First-principles data

Calculations on Ti2TlC MAX phase (crystal structure from r2SCAN) with DFT-HSE06 yield a ρλ along the a axis at constant λ of 15.2 ×10⁻¹⁶ Ω m², a ρ₀λ product along c (constant mean free path approximation) of 77.3 ×10⁻¹⁶ Ω m² and a product of bulk resistivity and electron mean free path ρ_0λ (constant λ, conductivity averaged over directions) of 20.8 ×10⁻¹⁶ Ω m².

With DFT-PBEsol, we obtain for perovskite YScO3 (stress-free, space group Pnma, pseudocubic axes a ≤ b ≤ c, single domain at 0 K and fixed strain) a static dielectric constant along a of 23.9, a static κ along the b axis of 23.9 and a static dielectric constant along c of 34.3.

Calculations on interstitial H next to interstitial O in InGaZnO4 (P2/m) (Ga and Zn ordered in rows, charge +1, C1 symmetry, local vibrational mode: the 3rd highest of 4, shared by the defect's O and H) with DFT-r2SCAN (remark: its lab check passed, but had no case like this) yield a harmonic wavenumber ν̃ of 983 1/cm, a wavenumber ν̃ in the harmonic approximation for ²H on the defect's H site of 982 1/cm, a ¹⁸O-labelled mode wavenumber in the harmonic approximation (label replacing the ¹⁶O of the defect) of 967 1/cm and a harmonic vibrational frequency with one ¹⁶O atom 1.45 Å from the defect's O replaced by ¹⁸O of 949 1/cm.

Calculations on acetic acid adsorbed on Ru(0001), with a full layer of H in fcc hollows (adsorbed as the whole molecule, 0.99 per square nanometre) with r2SCAN+rVV10 yield a net QTAIM charge of the adsorbate of -0.02 e and a work function change upon adsorption of -0.24 eV.

With CCSD(T)//ωB97X-D3(BJ), we obtain for gaseous AlCl(OSiH3) (name: chloro(siloxo)aluminium) (remark: not checked against measurements) a vertical ionisation energy (VIE) of 8.54 eV, an AIE of 7.44 eV, a vertical electron affinity EA_v of 1.65 eV, an electron affinity (adiabatic) of 2.17 eV and a vertical detachment energy of the anion of 2.79 eV.

With r2SCAN + T-matrix and Boltzmann transport, we obtain for a C dopant on an O site (C_O) in corundum-type gallium oxide (defect charge +4, off-center C resembling an interstitial next to a vacancy, scattering by free carriers excluded, 1e20 defects per cm³) (remark: this method missed its lab check on dopants that give free carriers; the defect's scattering is probably a little low) a κ_lat perpendicular to c at 300 K of 9.60 W m-1 K-1 and a lattice thermal conductivity along the c axis at 300 K of 10.7 W m-1 K-1.

Calculations on the reaction Mo(PhEt)2 → Mo(PhEt)* + PhEt* (Mo(PhEt)2 = bis(ethylbenzene)molybdenum) at a full inhibitor layer of pyridine (bound by pyridine → C5H4N* + ½ H2; 4.6 per nm²) on bare Mo(110) surface (at a gas pressure of 10 Pa, in a 1.54 nm² simulation cell) with transition-state theory on optB88-vdW//r2SCAN+rVV10 (remark: not checked against measurements; a structure isn't fully relaxed; a surface atom is drawn up, over an unknown barrier; from a constrained structure, not a true saddle; with estimated vibrations) yield a log10(k/s⁻¹) from the adsorbed state at 250 °C of -51.1.

Calculations on a C atom (bonded to 3 F and C; one of 2 alike) of intact adsorbed hexafluoroacetylacetone (enol) on amorphous Al2O3 surface at a coverage of 7.2 OH per nm² (areal coverage of 0.90 per square nanometer) with r2SCAN ΔSCF on r2SCAN+rVV10 geometries (remark: not checked against measurements; one small patch, and a learned potential made the glass; the surface is metastable, as it has a lower form) yield an initial-state part of the C 1s shift (relative to C bonded to 3 F and C in gaseous Hhfac, 1.34, 1.34, 1.34 and 1.52 Å from its heavy neighbours) of -0.34 eV.

Calculations on the hop of a host Mo atom into an adjacent Mo vacancy in Mo3Al (Pm-3n) (2.47 Å hop along (0.5, 0, 0) in fractional coordinates) with DFT-PBEsol (remark: not checked against measurements) yield a saddle-point energy relative to the initial state of 1.53 eV.

Calculations on the initial uptake of MoOCl4 with no inhibitor on bare Mo(110) versus bare amorphous Al2O3 (precursor pressure at the surface 10 Pa) with transition-state theory on r2SCAN+rVV10 (no better than guessing on published processes) (remark: this method missed its lab check on sticking probabilities; first steps on ideal surfaces, not a film's selectivity; one patch of a glass that a learned potential made; this approach missed its lab check on selectivity; uptake on Mo(110) may be too high) yield a log10 of the uptake rate on Mo(110) over that on bare Al2O3 (250 °C) of 0.0, a log10 of the uptake rate on Mo(110) over that on bare Al2O3 (400 °C) of 0.0 and a log10 of the uptake rate on Mo(110) over that on bare Al2O3 (550 °C) of 0.1.

With RPBE on rescaled PBEsol geometries, we obtain for a free-standing (110) nanofilm (thickness 0.8 nm) of cobalt aluminide (CoAl) (Pm-3m) (4 atomic layers thick, top surface covered by an ordered fluorine overlayer at 8.9 atoms nm⁻², T = 300 K, current ∥ [001]) (remark: not checked against measurements) a ballistic conductance per unit width G/W of 8.91 G₀/nm, an area-normalized ballistic conductance of 0.850 ×10¹⁵ S/m², a ballistic conductance per unit area normalised by its bulk value of 1.82, a CRTA conductivity divided by the bulk value at identical τ of 1.23 and a ballistic conductance ratio G/G_clean (same crystallographic direction) of 0.966.

Calculations on polar orthorhombic ZrO2 (space group 29) with a cation-site Ti fraction of 6.25% (coherently strained (001) film, -1% biaxial, disorder represented by one Zr30Ti2O64 quasirandom cell, single ferroelectric domain, 1-axis long, 3-axis parallel to the fluorite-referenced polarization) with r2SCAN+rVV10 (remark: not checked against measurements) yield an e33 of -1.53 C/m², an e31 of -1.86 C/m², an e32 of -2.26 C/m², an e15 of -0.28 C/m² and an e24 of 0.82 C/m².

With PBEsol on HSE06 geometries, we obtain for interstitial H (charge +1; 8.2 Å into the Si from the interface; nearest its centre are H at 0.0 Å, Si at 1.6 Å and Si at 1.6 Å) in a stack of SiO2 on Si(001) under 1.5% biaxial tension (remark: atoms' shifts narrowly missed their lab check; one small model of the interface) a defect-induced ΔE_B(Si 2p) (initial state, averaged over 2 atoms 1.6 Å from the defect center) of 0.91 eV, a defect-induced ΔE_B(Si 2p) (initial state, averaged over 2 atoms 3.0 Å from the defect center) of 0.37 eV, a defect-induced ΔE_B(Si 2p) (initial state, averaged over 3 atoms 3.1 Å from the defect center) of 0.37 eV, a defect-induced initial-state ΔE_B(Si 2p) for one atom at a distance of 3.2 Å from the defect center of 0.34 eV, a defect-induced ΔE_B(Si 2p) (initial state, averaged over 4 atoms 3.9 Å from the defect center) of 0.32 eV and a defect-induced ΔE_B(Si 2p) (initial state, averaged over 3 atoms 4.0 Å from the defect center) of 0.32 eV.

Calculations on the reaction [C2H2N3]* + Mo(CO)6 → [C2H2N3]Mo(CO)5* + CO at a full inhibitor layer of 1,2,4-triazole (bound by triazole + OH* → C2H2N3* + H2O; 3.4 per nm²), less one molecule per cell, on a-SiO2 with a surface OH coverage of 4.1 per nm² (at a gas pressure of 10 Pa, in a 1.45 nm² simulation cell) with transition-state theory on HSE06-D3(BJ)//r2SCAN+rVV10 (remark: not checked against measurements; one patch of a glass that a learned potential made; the slab has a lower form; with estimated vibrations) yield an Arrhenius desorption energy E_des of the gaseous product, T = 250 °C of 0.25 eV and a log10 of the desorption rate constant of the gaseous product in s⁻¹ at 250 °C of 11.1.

Calculations on the reaction N-H* + WCl5 → N-WCl4* + HCl at a full inhibitor layer of acetic acid (bound by AcOH + NH2* → C2H3O2* + NH3; 4.3 per nm²), less one molecule per cell, on amorphous Si3N4 film surface with NH2 and NH site densities of 4.3 and 4.3 nm⁻², respectively (at a gas pressure of 10 Pa, in a 1.16 nm² simulation cell) with transition-state theory on r2SCAN+rVV10 (remark: not checked against measurements; an unconfirmed saddle; its edge-sharing tetrahedra may be unusually reactive; one patch of a glass that a learned potential made; the slab has a lower form; with estimated vibrations) yield a log10 of the net rate per site in s⁻¹ at 250 °C, for this reaction in the absence of competing ones of -2.5, a log10 of the net rate per site in s⁻¹ at 400 °C, for this reaction in the absence of competing ones of -2.2 and a log10 of the net rate per site in s⁻¹ at 550 °C, for this reaction in the absence of competing ones of -1.9.

With RPBE//rev-vdW-DF2, we obtain for the reaction Ti(C2H5)CpCl2* → TiCpCl2* + C2H5* on Al-terminated γ-TiAl(110) (remark: this method puts whole depositions too far uphill; may include the slab's own magnetism) a ΔE_r (each adsorbed species calculated separately) of -1.00 eV.